Task: estimate the DFT (PBEsol) result for a (110)-oriented surface of Ti5Rh4Pt in P4/mmm, no. 123 (8.2 Å film).
Answer: work function 4.40 eV

Q: What does DFT (PBEsol) give for a (11-20)-oriented surface of V2CoNi2Si4 in P3m1, no. 156 (7.5 Å film)?
A: The work function is 4.52 eV.